When the reaction 4 [Al(N(CH3)2)3]2(g) + TaBr5(g) → Al3Ta(s) + 5 Al(N(CH3)2)2Br(g) + 7 HN(CH3)2(g) + 7 CH3NCH2(g) is calculated with rev-vdW-DF2 (remark: this method missed its lab check, putting depositions too far uphill), the reaction energy from total electronic energies is 16.42 eV, the free energy change of the reaction at 200 °C, 1 bar of each gas is 3.61 eV, the free energy change of the reaction at 300 °C, 1 bar of each gas is 1.14 eV and the free energy change of the reaction at 400 °C, 1 bar of each gas is -1.32 eV.
We ran TASK on missing O atom with 2 H atoms added, near the boundary of amorphous La₂O₃ on amorphous HfO₂ (z = 0.5 Å into amorphous HfO₂, with z = 0 at interface 1) (remark: one site in one model; a metastable level in HSE06; the glass itself may hold the carrier; the same calculation in HSE06 missed its lab check) and found that its ε(-1/-2) − E_VBM, a-La₂O₃ is 3.99 eV.
When TaBr5 adsorbed on Si-terminated TaSi2(10-12) precovered with 6.5 CH3 per nm² (1.53 nm² cell) is calculated with r2SCAN+rVV10//rev-vdW-DF2 (remark: a rough estimate, and no saddle; the path's top lies elsewhere), the energy for the molecule to squeeze through the adlayer, with the gas-phase molecule as zero is 0.96 eV.
When gaseous Ni(EtCp)(OH) (name: (ethylcyclopentadienyl)(hydroxo)nickel) is calculated with G0W0@ωB97X-D3(BJ)//ωB97X-D3(BJ) (remark: not checked against measurements), the vertical ionization energy from occupied level 31 (counted from the HOMO, degenerate levels as one) is 18.1 eV, the vertical ionization energy from occupied level 32 (counted from the HOMO, degenerate levels as one) is 18.3 eV, the vertical ionization energy from occupied level 33 (counted from the HOMO, degenerate levels as one) is 20.6 eV, the vertical ionization energy from occupied level 34 (counted from the HOMO, degenerate levels as one) is 22.6 eV, the vertical ionization energy from occupied level 35 (counted from the HOMO, degenerate levels as one) is 24.8 eV and the vertical ionization energy from occupied level 36 (counted from the HOMO, degenerate levels as one) is 27.4 eV.
When cyclo[CCHCHCHCH] adsorbate on the Al/Cu-terminated (001) surface of CuAl in its η2 phase (axis setting b < c < a) is calculated with optB88-vdW//rev-vdW-DF2 (remark: the same calculation in rev-vdW-DF2 missed its lab check), the formation energy w.r.t. CH₄(g) + H₂(g) is 4.94 eV.
We ran RPBE//rev-vdW-DF2 on *CH₂CCH₂O → *CHCCH₂O + *H over Co(0001) (remark: not checked against measurements) and found that its ΔrE for separately adsorbed species is -0.51 eV.
When the exchange reaction ReF₆(g) + SiCl₄(g) → ReClF₅(g) + SiCl₃F(g) is calculated with ωB97M-V//ωB97X-D3(BJ) (remark: not checked against measurements; strong spin-orbit coupling is left out), the ΔHr(T = 298 K) is -39.8 kJ/mol, the Gibbs free energy of reaction at 100 °C and 1 bar is -47.2 kJ/mol, the Gibbs free energy of reaction at 200 °C and 1 bar is -49.0 kJ/mol, the Gibbs free energy of reaction at 300 °C and 1 bar is -50.8 kJ/mol and the Gibbs free energy of reaction at 400 °C and 1 bar is -52.5 kJ/mol.
When the band of the C-H stretch of CH3 bonded to N (the higher in wavenumber of 2 such; one mode per cell) at the reacting site after the step SiMe3(NMe2) → SiMe3* + NMe2* on bare β-Si3N4(0001) (1.5 nm² cell) is calculated with DFT-PBEsol (remark: not checked against measurements; the product may have lower forms; rough, from few k-points), the integrated IR absorption intensity per cell, summed over both in-plane polarisations is 12 km/mol.
When the reaction Si-O + HCl → Si-Cl + H-O of one molecule with one Si-O bond in amorphous MgSiO3 (lowest found in a search over such bonds) is calculated with r2SCAN+rVV10 (remark: this method missed its lab check on reaction energies; a learned potential made the glass; the search is unsure in glasses with a metal), the E(product) − E(empty glass) − E(free molecule) is 0.15 eV.
We ran HSE06 on r2SCAN+rVV10 geometries on wurtzite ZnO with Ce on 2.08% of the cation sites and compensating vacancies on 2.08% of the cation sites (stress-free, one quasi-random Zn46CeO48 cell, uniform polarization reversal through the layered hexagonal structure) (remark: not checked against measurements) and found that its polarization reversal barrier is 134.5 meV per formula unit.
When gadolinium-doped HfO₂ in the polar Pca2_1 phase, Gd on 6.25% of cation sites with compensating V_O on 1.56% of O sites (Hf₃₀Gd₂O₆₃ SQS (one configuration), (111) film strained biaxially by -3%, collective polarization reversal, anions crossing the cation planes, Pbcm-mediated) is calculated with r2SCAN+rVV10 (remark: not checked against measurements), the polarization reversal barrier is 135.3 meV per formula unit, the energy difference between the reversed and initial states at fixed dopant positions is 11.4 meV per formula unit, the c-axis spontaneous polarization, half the polarization change on switching is 65.1 μC/cm2 and the spontaneous polarization in the film thickness direction is 39.3 μC/cm2.
When gaseous Fe(chd)(CO)2 (name: dicarbonyl(1,3-cyclohexadiene)iron) is calculated with binary-encounter-Bethe (BEB) theory on Hartree-Fock orbitals with an ωB97M-V threshold (remark: not checked against measurements; its ionization threshold is unsure; a ground state's spin is unsure), the ⟨σ_ion v⟩ for Maxwellian electrons at kT_e = 2 eV is 1.1e-15 m³/s, the ⟨σ_ion v⟩ for Maxwellian electrons at kT_e = 3 eV is 6e-15 m³/s and the ⟨σ_ion v⟩ for Maxwellian electrons at kT_e = 5 eV is 3.1e-14 m³/s.
When a C atom (bonded to 2 H and 2 C, and to Ru of the surface) of intact adsorbed CpH on bare Ru(0001) (coverage 0.99 per nm²) is calculated with r2SCAN ΔSCF on r2SCAN+rVV10 geometries (remark: not checked against measurements), the core-level C 1s binding-energy shift (relative to C bonded to 2 H and 2 C in gaseous CpH, after adding the adsorbate-free surface's work function) is -1.11 eV, the initial-state part of the C 1s shift (relative to C bonded to 2 H and 2 C in gaseous CpH, after adding the adsorbate-free surface's work function) is 1.90 eV and the final-state (screening) part of the C 1s shift (relative to C bonded to 2 H and 2 C in gaseous CpH, after adding the adsorbate-free surface's work function) is -3.01 eV.
When the band of the O-H stretch of OH bonded to three Y (2 modes per cell) at the reacting site before the step O-H* + MoO2Cl2 → O-MoO2Cl* + HCl on hydroxylated bixbyite Y₂O₃(111) surface with 3.1 bridging OH/nm² (A_cell = 1.9 nm²) is calculated with rev-vdW-DF2 (remark: not checked against measurements), the infrared intensity I⊥ (per cell, field perpendicular to the surface plane) is 19 km/mol.
We ran TASK on r2SCAN geometries on Si₃Ge:Ga (P-4m2, [Ga] = 1.9×10²⁰ cm⁻³, 0.521% of Si sites) (ordered alloy, neutral dopant supercell, mm2 site bonded to 2 Si and 2 Ge, cell not relaxed after doping (undoped r2SCAN lattice), no spin-orbit) (remark: not checked against measurements; another form is close in energy, and other methods may prefer it) and found that its energy difference between the valence band edge and the Fermi level (Ev − EF) is 0.124 eV and its energy difference between the conduction band edge and the Fermi level (Ec − EF) is 0.846 eV.
When Sn-substituted InAs (F-43m, 3.12% Sn occupancy on the As site, 5.6×10²⁰ cm⁻³) (regular array of uncharged dopant atoms, r2SCAN+rVV10-optimized cell of the undoped host, spin-orbit effects omitted) is calculated with DFT (r2SCAN) (remark: not checked against measurements), the valence band edge shift due to doping (lowest split component) is -0.457 eV, the weight of the lowest split VBM level in the spectral function is 18 %, the doping-induced shift of the second-lowest sublevel of the split valence band edge is 0.192 eV and the second-lowest-sublevel spectral weight of the split valence band edge Ev is 80 %.
When Sc_Hf–Sc_Hf in monoclinic hafnia in P2₁/c, no. 14 (charge -1, spin 1/2, about C1 symmetry, nucleus: O with 3 Hf at 2.04 to 2.18 Å, 2.71 Å from the atom with the most spin) is calculated with r2SCAN on HSE06 geometries (remark: this charge is never the stable one), the ∫(ρ↑ − ρ↓) dV over the atom's Voronoi cell is 0.063 electrons.
We ran DD-PBE0 on HSE06 geometries on Ti on Ga's site in zinc-blende GaAs in F-43m (charge -1, spin 1, about Td symmetry) and found that its total arsenic spin population is 0.19 electrons, its total gallium spin population is 0.19 electrons and its total titanium spin population is 1.62 electrons.
When the reaction Cu* + PMe3(g) → Cu(PMe3)* at a top Cu atom (originally bonded to 3 I) on CuI(110) (A = 1.52 nm² per surface cell) is calculated with HSE06-D3(BJ)//r2SCAN+rVV10 (remark: not checked against measurements; includes a rearrangement of the surface), the reaction energy of ligand uptake is -1.39 eV.
We ran RPBE on one adsorbed Nb atom on an Pd(111) substrate (remark: the same calculation in r2SCAN+rVV10 missed its lab check on barriers; the program warned about an electronic state; the slab's magnetism may be an artefact) and found that its minimum activation energy for surface diffusion by hopping is 0.067 eV.
When the reaction N-H* + SiH3(NiPr2) → N-SiH3* + HNiPr2 (first ligand exchange) on NH₂- and H-passivated Si(100)-2×1 with one of each per dimer, lined up on opposite sides of the dimer row (lateral cell size 1.18 nm²) is calculated with HSE06-D3(BJ)//r2SCAN+rVV10 (remark: not checked against measurements), the initial-state adsorption energy ΔE_ads (negative if energetically favourable) is -0.50 eV, the overall reaction energy ΔE (isolated reactants → isolated products) is -0.37 eV, the net energy change from isolated reactants to isolated products at the most favorable site examined is -0.44 eV, the ΔE (separated reactants → adsorbed products, before desorption) is -0.96 eV and the desorption energy of the gaseous byproduct is 0.60 eV.
We ran hybrid DFT (HSE06) on the Al_As defect in zincblende aluminum arsenide (total magnetic moment 3 μB for q = +1 and 2 μB for q = 0) (remark: the carrier changes its orbital on the way; such barriers missed their lab check, and real ones can be far lower) and found that its electron capture barrier from Marcus theory (initial charge state +1) is 0.91 eV and its non-radiative hole-capture barrier by Marcus theory, starting from charge state 0 is 0.17 eV.
We ran ωB97M-V/SMD//B3LYP-D4 with no outer waters on the aqueous conversion of [Ca(C2H3O2)(OH)(H2O)4] (distorted capped octahedral, singlet, ligand bound by 2 carboxyl O) to [Ca(C2H3O2)(OH)(H2O)3] (octahedral, singlet, ligand bound by 2 carboxyl O) (balanced by liquid water; ligand, in any protonation state: acetate) (remark: not checked against measurements) and found that its standard Gibbs free energy change at 25 °C is -4.6 kJ/mol.
When C on N's site next to C on N's site in wurtzite AlN in P63mc (charge +3, spin 1/2, about Cs symmetry, nucleus: Al with 3 N at 1.81 to 2.19 Å, 2 C at 1.93 to 2.24 Å and 2 Al at 2.61 Å, 2.24 Å from the atom with the most spin) is calculated with r2SCAN on HSE06 geometries (remark: the sign means little, as η is near 1), the quadrupole coupling constant CQ(²⁷Al) is -19.1 MHz.
We ran optB86b-vdW on 4-layer GaS in the AbbA-BaaB-AbbA-BaaB stacking order (site order: bottom to top, uppercase = anion) (remark: not checked against measurements) and found that its VBM relative to the vacuum level above is -5.909 eV and its E_CBM − E_vac (top side) is -4.108 eV.
We ran DFT (r2SCAN) on a Ga atom (bonded to 4 O at 1.82 to 1.86 Å) (the 3rd highest in coupling of 3 such) in amorphous gallium-zinc oxide (5:1 Ga:Zn) (quenched sample no. 3, free of defects) (remark: such values missed their lab check; a learned potential made the glass) and found that its gallium-71 quadrupolar coupling C_Q is -10.7 MHz and its asymmetry ηQ of the quadrupole coupling tensor is 0.30.
When the reaction OH(surface) + HCl(g) → Cl(surface) + H2O(g) on restructured amorphous Al₂O₃ bearing OH groups, of which 3.6 per nm² have been replaced with chlorine (A = 1.11 nm² per surface cell) is calculated with HSE06//r2SCAN+rVV10 (remark: not checked against measurements; a rebuilt layer, which a real surface needn't reach; one patch of a glass that a learned potential made), the average reaction energy from zero to this coverage is -0.22 eV and the mean differential reaction energy over the coverage step from 1.8 per nm² to this coverage is -0.10 eV.
When SiH2(NHtBu)2 adsorbed on Ge(100)-(2×1), with one OH and one H on each dimer, and every OH on the same side of the row (molecularly adsorbed at 0.39 per nm²) is calculated with HSE06-D3//r2SCAN+rVV10 (remark: not checked against measurements; at best metastable, as a reacted form is lower in r2SCAN+rVV10), the adsorption energy, negative when adsorption is favourable is -1.05 eV.
We ran LAK with a full core hole on r2SCAN geometries on an O atom (neighbours Zn at 2.02 Å (which has 4 O), Zn at 2.02 Å (4 O), Zn at 2.05 Å (4 O), In at 2.15 Å (5 O); 1.66 Å from the defect) at an O vacancy (charge +2; the missing O was bonded to 1 In and 3 Zn; nearest metals Zn at 1.8 Å, In at 2.5 Å, Zn at 2.5 Å, Zn at 2.6 Å and In at 3.3 Å) in amorphous In-Zn oxide (In:Zn = 1:2) (remark: such values missed their lab check; a learned potential made the glass; includes a lasting rearrangement of the glass) and found that its O K-edge absorption onset shift relative to the same atom without the defect is -0.32 eV and its O K-edge XANES centroid shift (same atom, with defect minus without) is -0.21 eV.
We ran DFT (r2SCAN) on sulfur interstitial migration in cubic tantalum monocarbide in Fm3̄m, no. 225 (S on the C site with that atom kicked out in the ground state, at the highest saddle point for 3D diffusion, where S has 4 C and 3 Ta neighbors) (remark: rough, from a coarse k-mesh) and found that its relaxation volume ΔV_rel is 20.1 Å³.
We ran HSE06 on r2SCAN geometries on a Ga atom (bonded to 4 O at 1.81 to 1.85 Å) in amorphous In-Ga oxide (In:Ga = 1:5) (defect-free, quenched sample 8) (remark: such values missed their lab check; a learned potential made the glass; the sign means little, as η is near 1) and found that its gallium-71 quadrupolar coupling C_Q is 6.4 MHz.
When the P_O defect in alpha-gallium(III) oxide (q = +5, P relaxed off-site to a vacancy–interstitial-like geometry, no electron–phonon scattering, defect density 1e20 cm⁻³, isotropic average) is calculated with r2SCAN + T-matrix and Boltzmann transport (remark: this method missed its lab check on dopants that give free carriers; the defect's scattering is probably a little low), the relative lowering of the 300 K lattice thermal conductivity is 38 % and the defect contribution to the thermal resistivity at 300 K is 37 m K/kW.